At the optB88-vdW//r2SCAN+rVV10 level, the reaction O-H* + MoCl5 → O-MoCl4* + HCl at a full inhibitor layer of butanethiol (bound by BuSH + OH* → C4H9S* + H2O; 3.1 per nm²) on amorphous Ta2O5 with 4.7 OH per nm² (1.27 nm² cell) (remark: not checked against measurements; from a constrained structure, not a true saddle; one patch of a glass that a learned potential made; the reference layer relaxed to a lower form; the slab has a lower form) shows an Ea from the adsorbed state of 1.31 eV.
At the a collision-limit estimate on CCSD(T)//PBE0-D3(BJ) with Lindemann falloff level, the gas-phase reaction MoO2I → MoOI + O (remark: not checked against measurements) shows a common logarithm of an upper bound to k in s⁻¹ at 300 °C, N2 bath gas at 100 Pa of -40.9.
At the r2SCAN+rVV10//rev-vdW-DF2 level, Al(CH3)Br* dissociation into AlBr* and CH3* on Mo(110) (remark: this method puts whole depositions too far uphill; a bond is so stretched that an adsorbate may be little more than its pieces) shows a ΔE of reaction with adsorbates at infinite separation of 0.09 eV.
At the r2SCAN+rVV10 on rescaled r2SCAN geometries level, H trapped at a vacancy of C in MoC in P-6m2 (remark: not checked against measurements) shows a log10 of the vacancy-to-host-atom ratio at which half of the hydrogen is trapped at 100 °C of -10.3, a log10 of the vacancy-to-host-atom ratio at which half of the hydrogen is trapped at 400 °C of -6.0 and a log10 of the vacancy-to-host-atom ratio at which half of the hydrogen is trapped at 800 °C of -4.0.
According to ωB97M-V//ωB97X-D3(BJ), gaseous TiCl2(OH) (name: dichloro(hydroxo)titanium) (remark: not checked against measurements; a structure keeps a stray imaginary mode) has an adiabatic electron affinity EA_ad of 1.45 eV and a vertical detachment energy (VDE) of the anion of 1.88 eV.
According to LAK + Landauer transport, O at the asymmetric 31° grain boundary (-5 -3 4)/(-3 2 1) in θ-CuAl2 (lowest-energy decoration found, 5.44 solute atoms per nm²) (remark: the same calculation in r2SCAN missed its lab check on pure metals' clean boundaries; the solute changed the boundary's structure) has an excess specific resistance relative to the clean boundary of 0.496 fΩ m², a RA of 1.53 fΩ m², an electron reflection coefficient R (mean), (-5 -3 4) side incidence of 59.3 %, an electron reflection coefficient R (mean), (-3 2 1) side incidence of 58.1 % and a Landauer conductance per unit cross-sectional area of 0.3836 ×10¹⁵ S/m².
At the rev-vdW-DF2 with spin-orbit coupling level, a 5-layer stack of BN in Ab Bc Cb Bc Ca stacking (stacking sequence read from the bottom up, capital letters denote anions) (remark: not checked against measurements) shows a VB edge position at K relative to E_vac on the upper side of -5.762 eV, a wavefunction weight on layer 1 from the bottom at the valence band edge Ev of 100 %, a wavefunction weight on layer 2 from the bottom at the valence band edge Ev of 0.00 %, a wavefunction weight on layer 3 from the bottom at the valence band edge Ev of 0.00 %, a wavefunction weight on layer 4 from the bottom at the valence band edge Ev of 0.00 % and a wavefunction weight on layer 5 from the bottom at the valence band edge Ev of 0.00 %.
At the DFT-HSE06 level, V_O + F near the interface of a-HfO2 on a-SiO2 (depth in a-HfO2 = 1.2 Å, relative to interface 1) (remark: one site in one model; a nearby site is lower; a lower state of another sort isn't counted; a lower structure may be missing; includes a wider rearrangement of the stack; not checked against measurements) shows a binding energy Eb referenced to an isolated F atom, positive for a bound state, for the Fermi level at the valence band maximum of amorphous HfO2 of 2.85 eV and an energy required to remove the F atom to a free atom, with the Fermi level at midgap of amorphous HfO2 of 5.62 eV.
According to HSE06 (partly with r2SCAN force constants) + T-matrix and Boltzmann transport, Ir substituting for C in 4H-SiC (1×10²⁰ cm⁻³ defects of charge +1 on quasi-cubic C sites of the 4H lattice, mean over crystal directions, ignoring scattering by free carriers) (remark: the same calculation in r2SCAN missed its lab check on dopants that give free carriers; from a small supercell, whose images affect the defect strongly) has a lattice thermal conductivity at 300 K with defect scattering from the mass difference only of 136 W/m·K.
According to ωB97M-V//r2SCAN+rVV10, HfCl4 adsorbed on a full inhibitor layer of methanesulfonic acid (bound by MeSO3H + OH* → CH3SO3* + H2O; 3.4 per nm²), less one molecule per cell, on amorphous SiO2 with 4.1 OH per 100 Å² of surface (surface cell area 1.45 nm²) (remark: not checked against measurements; one patch of a glass that a learned potential made; the slab has a lower form) has an E_ads of the molecule (negative = bound) of -1.41 eV.
At the DFT-HSE06 level, P substituting for O in monoclinic HfO2 (charge +2, spin 1/2, on the O site with 3 Hf at a mean 2.08 Å, about C1 symmetry, nucleus: O with 3 Hf at 2.03 to 2.14 Å, 2.66 Å from the atom with the most spin) (remark: this charge is never the stable one) shows a smallest-magnitude principal value of the ¹⁷O hyperfine tensor of -6.90 MHz, a ¹⁷O HFC principal value Aii (second largest in magnitude) of -7.06 MHz, an oxygen-17 hyperfine interaction tensor eigenvalue farthest from zero of -24.9 MHz and a core-polarization contribution to the ¹⁷O isotropic hyperfine coupling constant of 4.74 MHz.
According to LAK, a vacancy on an O site in a stack of m-HfO2(010) with TiN(001) electrodes on both sides (3-fold Hf-coordinated site in m-HfO2, 7.2 Å from the electrode's outermost plane at interface 2, 9.4×10¹³ cm⁻²) (remark: one site in one model) has a charge state at the electrode Fermi level of 0.00 e and an electron transfer to the electrode from the defect (QTAIM/Bader), number of electrons of 0.00.
At the r2SCAN with semicore states level, a Ga atom (bonded to 4 O at 1.82 to 1.87 Å) (the higher in coupling of 2 such) in amorphous InGaZnO4 (defect-free, quenched sample 7) (remark: such values missed their lab check; a learned potential made the glass; the sign means little, as η is near 1) shows a gallium-71 quadrupolar coupling C_Q of 16.6 MHz.
According to DFT-r2SCAN, one Cl atom replacing one O atom in amorphous In-Ga-Zn oxide (In:Ga:Zn atomic ratio 1:1:2) (charge -1, as a chloride ion, with two electrons trapped near it, with Cl bonded to Zn at 2.52 Å, In at 2.59 Å, Zn at 2.65 Å, Zn at 2.82 Å) (remark: a learned potential made the glass; in a larger cell the conduction band may take its electrons) has a highest defect-mode frequency in the harmonic, fixed-host approximation of 257 cm⁻¹ and a Bader charge on that Cl atom of -0.68 e.
According to DFT (LDA), monoclinic (P21/c) ZrO2 with La on 3.12% of the cation sites and F on 1.56% of the anion sites (stress-free, one quasi-random Zr31LaO63F cell) (remark: not checked against measurements) has a min(apc, bpc, cpc) of 5.113 Å, an intermediate pseudocubic lattice parameter of 5.198 Å and a longest pseudocubic axis of 5.253 Å.
According to PBEsol on HSE06 geometries, C on Si's site next to interstitial H in β-Si3N4 in P63/m (charge 0, spin 1/2, about Cs symmetry, nucleus: H with 1 N at 1.00 Å, part of the defect, 1.88 Å from the atom with the most spin) (remark: this charge is never the stable one) has an A_iso(¹H) of 2.53 MHz, an axial component b of the ¹H hyperfine tensor (with A∥ = a + 2b) of 7.30 MHz and a Voronoi spin population of the atom of 0.017 electrons.
At the r2SCAN+rVV10 level, the etch step *RhCl2 + *Cl → RhCl3(g) (the Rh is an adatom, and takes Cl from the terrace) on Rh(111) whose terrace holds 6.0 Cl atoms per nm² (0.99 nm² supercell) (remark: another form of the site takes a further ligand with no barrier; its electronic state is in doubt; r2SCAN+rVV10's magnetism here may be an artefact) shows a ΔZPE of the barrier of 0.00 eV.
At the LAK on r2SCAN geometries level, a Ga atom (bonded to 4 O and 1 H; to 5 O without the defect; 1.85 Å from the defect) at an O vacancy holding one H (charge +1; as H on metal; the missing O was bonded to 3 Ga; nearest metals Ga at 1.8 Å, Ga at 1.8 Å, Ga at 2.6 Å, Ga at 3.1 Å and Ga at 3.4 Å) in Ga2O3 with an amorphous structure (remark: such values missed their lab check; a learned potential made the glass) shows a gallium-71 quadrupolar coupling C_Q of -13.8 MHz.
According to DFT-r2SCAN, the (0001) intrinsic stacking fault with ...ABABCACA... stacking in AlN in P63mc, no. 186 (2% biaxial tensile strain in the plane) (remark: not checked against measurements) has a fault energy per unit area of 279 mJ/m².
At the DFT-r2SCAN level, a vacancy of N in Si2N2O in Cmc21 (net spin 0 μB at charge +3 and 1 μB at charge +2) (remark: the same atoms are lower as another defect; one charge is never the lowest (negative U); this method missed its lab check) shows a (3+/2+) charge transition level above the VBM of 0.04 eV and a (3+/2+) charge transition level below the CBM of 5.59 eV.
At the ωB97M-V with measured sublimation enthalpies level, the reaction Ir(EtCp)(cod)(g) + 9/4 (CH3)3CNH2(g) → Ir(s) + 87/8 C2H4(g) + 9/4 HCN(g) (cod: 1,5-cyclooctadiene) (remark: this method missed its lab check) shows a heat of reaction at 298 K (ΔH) of 10.66 eV.
At the r2SCAN+rVV10 level, V grown pseudomorphically on Fe(100) (remark: this method missed its lab check on wetting) shows a formation energy per atom of monolayer 1 relative to the unstrained bulk metal (negative = wetting) of -0.03 eV, an energy per atom to add ML 2, referenced to strain-free bulk metal of -0.03 eV, a change in surface energy on adding the first monolayer, relative to the bulk metal of -0.06 J/m^2, a −E_ads per atom for the first monolayer, relative to free atoms (positive = bound) of 4.94 eV and an energy per atom to bury the first monolayer beneath the top substrate layer of 0.02 eV.
According to DFT-r2SCAN, P substituting for O in cubic In2O3 (q = +1) (remark: such values missed their lab check) has an O 1s initial-state CLS (binding-energy scale, perfect-crystal reference) of one atom at a distance of 3.8 Å from the defect centre of 0.86 eV and an O 1s initial-state CLS (binding-energy scale, perfect-crystal reference) of one atom at a distance of 4.4 Å from the defect centre of 0.57 eV.
According to optB88-vdW//rev-vdW-DF2, CH3C(C)CHC(CH2)CH3/Ru(0001) (remark: the same calculation in rev-vdW-DF2 missed its lab check) has a formation energy ΔEf with respect to gaseous CH4 and H2 of 4.49 eV.
According to r2SCAN+rVV10, 3-atom Al cluster on the Ag(111) surface (lowest-energy isomer identified, without surface reaction) (remark: this method missed its lab check) has an energy per atom to break the cluster up completely into isolated adatoms on the surface of 0.50 eV, an E_(N−1) + E1 − EN (adsorbed clusters and isolated adatom) of 0.85 eV, an energy per metal atom referenced to the bulk phase of the metal of 0.59 eV and a cohesive energy per atom of the adsorbed cluster, including its bonding to the surface, vs. free atoms (positive = bound) of 3.15 eV.
At the ωB97M-V/SMD//B3LYP-D4 with no outer waters level, C9H8NO⁺(aq) (singlet, protonated at phenolic O and ring N; ligand, in any protonation state: 8-hydroxyquinolinate) shows an IAO partial charge of the most negatively charged donor atom of -0.55 e and a most positive H atomic charge (IAO) of 0.435 e.
At the r2SCAN+SOC + Boltzmann transport with a constant mean free path level, LaRuSi2 in P21/m, no. 11 (r²SCAN meta-GGA geometry, axes labelled c, a, b from longest to shortest) (remark: the same calculation in r2SCAN missed its lab check; a component's sign depends on the scattering that is assumed) shows an ordinary RH at 295 K (low-field limit, directional average, negative if electron-like) of 2.09 ×10⁻¹⁰ m³/C.
According to r2SCAN-D4/SMD//B3LYP-D4, Si-N bond breaking by HF (aqueous, SiO_xN_y cluster model Si(OSiH3)(NH2)2-NHSiH3) (with 3 extra explicit water molecules and 1 M etchant, via an associative route) (remark: this method missed its lab check; probably overstates the barrier, as another protonated group would leave first; ωB97M-V's Si-N barriers are far below those from measured etch rates) has a maximum Gibbs energy rise from the reactants or any minimum to a later transition state at 25 °C of 59.6 kJ mol⁻¹ and a per-bond log10 TST rate (rate in s⁻¹) for 1 M etchant at T = 25 °C of 2.4.
According to r2SCAN-D4//ωB97X-D3(BJ), gaseous TiMe2⁻ (doublet, anion of: dimethyltitanium) has a ΔE_elec (quartet − doublet) of 0.17 eV.
According to LAK on r2SCAN geometries, an In atom (bonded to 6 O; 3.40 Å from the defect) at an O vacancy holding one H (charge +1; as H on metal; the missing O was bonded to 2 In, 1 Ga and 1 Zn; nearest metals Ga at 1.9 Å, In at 2.4 Å, In at 2.5 Å, Zn at 2.6 Å and In at 3.4 Å) in amorphous In-Ga-Zn oxide (In:Ga:Zn = 3:1:1) (remark: such values missed their lab check, which had only other elements; a learned potential made the glass) has a ¹¹⁵In quadrupolar coupling constant C_Q of -248 MHz.
According to r2SCAN ΔSCF, a Ti atom (bonded to 3 N at 2.08 to 2.09 Å and 2 O at 2.17 to 2.29 Å; 3.5 Å from the defect's centre; in the electrode's outer plane that the polarization points towards) at F on O's site (2.0 Å into the orthorhombic Hf0.5Zr0.5O2 from the electrode's outer plane that the polarization points towards) in a stack of TiN(111)–orthorhombic Hf0.5Zr0.5O2–TiN(111) sandwich structure with its oxygen content raised by 5.6 atoms/nm² (remark: atoms' shifts narrowly missed their lab check; one small model of the interface; the oxide has a head-to-head domain wall) has a Ti 2p BE shift vs. the same atom without the defect of -0.20 eV.
According to PBE0-D3(BJ)//ωB97X-D3(BJ), the gas-phase dissociative ionization e⁻ + Rh(NH2)(OAc)2 → Rh(NH2)(OAc)⁺ + OAc + 2 e⁻ (remark: not checked against measurements) has a thermodynamic threshold energy at 0 K of 10.85 eV.